Simulation summary

Within unimolecular rate theory on ωB97M-V//PBE0-D3(BJ), gaseous Hdmpd (10 Pa in 100 Pa of N2, Hdmpd: 2,4-dimethyl-1,3-pentadiene, dmpd: 2,4-dimethylpentadienyl) (remark: this method missed its lab check on main-group rates; faster routes may be missing) is found to have a log10 of the upper limit to the total single-step unimolecular decomposition rate in s⁻¹ at 100 °C of -31.4, a log10 of the upper limit to the total single-step unimolecular decomposition rate in s⁻¹ at 200 °C of -20.7, a log10 of the upper limit to the total single-step unimolecular decomposition rate in s⁻¹ at 300 °C of -13.7, a log10 of the upper limit to the total single-step unimolecular decomposition rate in s⁻¹ at 400 °C of -8.7 and a lower-limit temperature for total one-step unimolecular decomposition at 0.01 s⁻¹ of 610 °C. Within unimolecular rate theory on r2SCAN-D4//PBE0-D3(BJ), gaseous BH2N(C(CH3)(NCH3))(CH3) (10 Pa in 100 Pa of N2) (remark: the same calculation in ωB97M-V missed its lab check on main-group rates; faster routes may be missing) is found to have a log10 of the upper limit to the total single-step unimolecular decomposition rate in s⁻¹ at 100 °C of -21.1, a log10 of the upper limit to the total single-step unimolecular decomposition rate in s⁻¹ at 200 °C of -12.8, a log10 of the upper limit to the total single-step unimolecular decomposition rate in s⁻¹ at 300 °C of -7.4, a log10 of the upper limit to the total single-step unimolecular decomposition rate in s⁻¹ at 400 °C of -3.6 and a lower-limit temperature for total one-step unimolecular decomposition at 0.01 s⁻¹ of 455 °C. Within unimolecular rate theory on r2SCAN-D4//PBE0-D3(BJ), gaseous AlCp (10 Pa in 100 Pa of N2) (remark: the same calculation in ωB97M-V missed its lab check on main-group rates) is found to have a log10 of the upper limit to the total single-step unimolecular decomposition rate in s⁻¹ at 100 °C of -35.5, a log10 of the upper limit to the total single-step unimolecular decomposition rate in s⁻¹ at 200 °C of -24.2, a log10 of the upper limit to the total single-step unimolecular decomposition rate in s⁻¹ at 300 °C of -16.8, a log10 of the upper limit to the total single-step unimolecular decomposition rate in s⁻¹ at 400 °C of -11.7 and a lower-limit temperature for total one-step unimolecular decomposition at 0.01 s⁻¹ of 730 °C. Within unimolecular rate theory on ωB97M(2)//PBE0-D3(BJ), gaseous CH3CCC(CH3)O (10 Pa in 100 Pa of N2) (remark: the same calculation in ωB97M-V missed its lab check on main-group rates; faster routes may be missing) is found to have a log10 of the upper limit to the total single-step unimolecular decomposition rate in s⁻¹ at 100 °C of -32.8, a log10 of the upper limit to the total single-step unimolecular decomposition rate in s⁻¹ at 200 °C of -21.9, a log10 of the upper limit to the total single-step unimolecular decomposition rate in s⁻¹ at 300 °C of -14.8, a log10 of the upper limit to the total single-step unimolecular decomposition rate in s⁻¹ at 400 °C of -9.9 and a lower-limit temperature for total one-step unimolecular decomposition at 0.01 s⁻¹ of 655 °C.